rhombohedral VNbCN (R3m, no. 160) by LDA => heat of formation -1.0 eV per atom
hexagonal RuMo3N4 (P-6m2, no. 187) by r2SCAN => average volume per atom 10 Å^3/atom
ZnSiN2 (P3m1), at 1.5 GPa by PBEsol => calculated band gap 0.8 eV
tetragonal Ga2PSb (P-4m2, no. 115) by revTPSS => average volume per atom 24 Å^3/atom
orthorhombic TaW2Mo (Pmmm, no. 47) by EAM (force field) (remark: without LO-TO splitting) => highest optical phonon frequency at Γ 241 cm^-1
trigonal Ga2BP3 (P3m1, no. 156) by r2SCAN => m_e* 0.25 m₀
cubic TaNb2 (Fd-3m, no. 227) by AM05 => average volume per atom 18 Å^3/atom
γ-TiAl (P4/mmm), at 20 GPa by r2SCAN => ρ(300 K) 13 μΩ cm [expt.: TiAl (phase not stated) at ambient pressure: resistivity 48.5 μΩ cm (fused sample)]